DFT results

| crystal | method | remark | result |
|---|---|---|---|
| V2H on 4H-SiC(000-1) | r²SCAN | - | interface energy per unit area 1.44 J/m² |
| Fm-3m Co2FeSi(111) on I-42d SiO2(001) | r2SCAN+rVV10 with HSE06 band edges | this method failed a lab check: a barrier's change between two metals on one substrate | ΦBn 3.33 eV; ΦBp 4.50 eV |
| 3C-SiC(100) contacted by Ta₂Ni | r2SCAN with HSE06 band edges | this method failed its lab check | ΦBn 0.46 eV; ΦBp 1.76 eV |
| GaN(0001̄) contacted by RhPb₂ | r2SCAN with HSE06 band edges | this method failed its lab check | ΦBn 2.37 eV; ΦBp 0.79 eV |
| monoclinic AlGa₃N₄(010) [wurtzite (11-20)]/tetragonal XeIF₇(001) | r2SCAN+rVV10 | - | work of separation per unit area 0.19 J/m²; shortest nearest-neighbour distance across the interface 1.92 Å; interface dipole barrier -0.34 eV |
| P63/mmc Lu(10-10) on Pnma Sn2S3(001) | r2SCAN+rVV10 | - | shortest nearest-neighbour distance across the interface 2.53 Å; interface dipole barrier -0.83 eV |
| I-4 Ni3P(110) on Fm-3m MgO(100) | r2SCAN+rVV10 | - | shortest nearest-neighbour distance across the interface 2.17 Å; interface dipole barrier 2.26 eV |
| orthorhombic SrCaSn(001)/chalcopyrite MgGeP₂(110) heterojunction | r2SCAN+rVV10 with HSE06 band edges | - | valence band offset of SrCaSn with respect to MgGeP₂ 1.64 eV; conduction band offset of SrCaSn with respect to MgGeP₂ 0.17 eV |
| Fm-3m Co2FeAl(110) on Fd-3m Si(110) | r2SCAN+rVV10 | this method failed a lab check: work of separation | work of separation per unit area 3.74 J/m² |
| Ga₀.₆Si₀.₄O₁.₇/4H-SiC heterojunction | r²SCAN | a learned potential made the glass | gate insulator density ρ_ins 3.469 g cm⁻³; electronic dielectric constant of the gate insulator 2.606 |
| monolayer h-BN contacted by Sb(011̄2) | r2SCAN+rVV10 with HSE06 band edges | - | ΦBn 2.988 eV; ΦBp 2.633 eV |
| cubic CuI(110)/tetragonal AlInAs₂(100) [zincblende (110)], coincidence cell 3 | r2SCAN+rVV10 | - | work of separation per unit interface area 0.60 J/m²; smallest atom-to-atom distance between the two slabs 2.27 Å; interface dipole potential step 0.27 eV |